First-principles data

Formula & System & Theory & Remark & Quadrupole coupling constant C_Q of ¹¹⁵In [MHz] & Asymmetry parameter of the nuclear quadrupole interaction \\
\hline
amorphous In-Ga-Zn-O (In:Ga:Zn = 1:1:2) & In atom (bonded to 5 O and 1 H; to 6 O without the defect; 2.04 Å from the defect) at an O vacancy holding one H (charge +1; as H on metal; the missing O was bonded to 2 In and 2 Zn; nearest metals Zn at 1.7 Å, In at 2.2 Å, In at 2.5 Å, Zn at 2.7 Å and Ga at 3.2 Å) & r2SCAN & such values missed their lab check, which had only other elements; a learned potential made the glass; the sign means little, as η is near 1 & 210 & 0.99 \\
amorphous In-Ga-Zn-O (In:Ga:Zn = 5:1:6) & In atom (bonded to 4 O; to 6 O without the defect; 2.23 Å from the defect) at an O vacancy holding one H (charge -1; as H on metal; the missing O was bonded to 4 In; nearest metals In at 1.5 Å, In at 2.1 Å, In at 2.2 Å, In at 2.5 Å and Zn at 3.7 Å) & r2SCAN & such values missed their lab check, which had only other elements; a learned potential made the glass; it may ionize in a larger cell; metals trap two of the electrons, and in HSE06 such forms are almost never as stable as charge +1 & -254 & 0.89 \\